{"formula": "(202̄1) YRh₂ surface", "sg": "No. 194", "xc": "DFT (r2SCAN)", "surface energy [J/m²]": 1.9}
{"formula": "LiSi₂N₃", "sg": "No. 9", "case": "hydrogen interstitial defect", "xc": "DFT (r2SCAN)", "binding energy of one added H atom [eV]": -2.92, "volume that one added H atom takes up [Å³]": 2.8, "change of the cell's net moment with one H atom added [μB]": 1}
{"formula": "BiMnO₅", "sg": "No. 15", "xc": "r2SCAN+rVV10", "shear modulus [GPa]": 13, "Young's modulus [GPa]": 35}
{"formula": "caesium tetrafluoroargentate(III)", "sg": "No. 36", "xc": "DFT (r2SCAN)", "net magnetic moment [μB per atom]": 0.0}
{"formula": "BaBeH₄", "sg": "No. 62", "xc": "G0W0 with spin-orbit coupling", "computed band gap [eV]": 5.9}
{"formula": "Be₂Sc₂Al₄O₁₁", "sg": "No. 15", "xc": "DFT (r2SCAN)", "formation energy [eV per atom]": -3.3}
{"formula": "NaNbTe2", "sg": "R3m", "xc": "r2SCAN+rVV10", "remark": "another defect is cheaper", "energy of the cheapest swap of two unlike atoms [eV]": 4.04}
{"formula": "AgAu2Sc2InO6", "sg": "C2/m", "xc": "DFT (r2SCAN)", "formation energy [eV per atom]": -2.0}
{"formula": "Rb₂Ca₃Si₄Te₄O₂₄", "sg": "No. 148", "xc": "r2SCAN+rVV10", "bulk modulus [GPa]": 74}
{"formula": "La(OH)₂F", "sg": "No. 11", "xc": "hybrid DFT (HSE06)", "computed least direct gap [eV]": 6.30, "computed band gap with spin-orbit coupling [eV]": 6.28}
{"formula": "Ti₃ZnC₂ MAX phase", "xc": "DFT (r2SCAN)", "formation energy [eV per atom]": -0.8}
{"formula": "Cr₃SnN", "sg": "No. 115", "xc": "DFT (r2SCAN)", "bulk modulus [GPa]": 116}
{"formula": "Zr₂N₂Te", "sg": "No. 15", "case": "elements: metals", "xc": "DFT (r2SCAN)", "remark": "another defect is cheaper", "energy of the cheapest swap of two unlike atoms [eV]": 11.08}
{"formula": "ScTiCN", "sg": "P4/mmm", "xc": "DFT (r2SCAN)", "shear modulus [GPa]": 185, "Young's modulus [GPa]": 438}
{"formula": "Cs₅Ba₄Nb₄O₁₆", "sg": "No. 65", "case": "compare: mixture", "xc": "BEEF-vdW", "remark": "relaxed again to a b axis 19% longer than its try's", "formation energy in BEEF-vdW [eV per atom]": -2.521, "spread of the formation energy over BEEF-vdW's ensemble [eV per atom]": 0.267, "spread of the energy above the mixture of its competing phases [meV per atom]": 27, "share of the ensemble in which it lies below the mixture of its competing phases [%]": 0.00}
{"formula": "Yb₄Zr₃TiO₁₂", "sg": "No. 2", "xc": "DFT (r2SCAN)", "bulk modulus [GPa]": 174}